Simulation summary

Calculations on a C atom (in C8H23HfN4; bonded to 3 H and N; C-N 1.47 Å; one of 2 alike) of the adsorbed product of the step O-Hf(NEtMe)3* + Me2NNH2 → O-Hf(NEtMe)2(NHNMe2)* + HNEtMe (earlier: Hf(NEtMe)4 binds at O-H and loses NEtMe as HNEtMe) on α-cristobalite SiO2(101) with 4.9 single silanols per nm² (coverage 0.61 per nm²) with PBEsol ΔSCF on r2SCAN+rVV10 geometries (remark: not checked against measurements; the product may have lower forms) yield a core-level C 1s binding-energy shift (relative to C bonded to 3 H and N in gaseous Me2NNH2) of -0.10 eV.